DyV2Ga4(321) in I4/mmm | r2SCAN | WF: 3.90 eV
Hf2BeSi in P21/m, (100) surface | r2SCAN | WF: 3.14 eV